Simulation summary

r2SCAN with HSE06 band edges predicts that a H interstitial defect in rutile GeO₂ has an ε(1+/0) − E_v of 3.71 eV and an E_c − ε(1+/0) of 0.02 eV.